Computed values

Task: estimate the r2SCAN meta-GGA result for tetragonal CaNi₄Ga₈ in I4/mmm.
Answer: cell volume per atom 14.2 Å3/atom